Calculated properties

an optimally tuned hybrid (PBE-based) gives BaBe3O4 (space group P-62c) a tuned short-range Fock exchange fraction α of 30.0 % and a mean-square spread of the Wannier orbital chosen for optimal tuning of 1.61 Å².
r2SCAN meta-GGA predicts that Zr3C2N (space group Immm) has a net magnetic moment μ of 0.00 μB per atom.
r2SCAN meta-GGA predicts that antiperovskite Sc3InN (space group Pm-3m) has a net magnetic moment μ of 0.00 μB per atom.
r2SCAN meta-GGA predicts that the (211) surface of ZrCoNi (space group Imma) has a work function of 4.02 eV.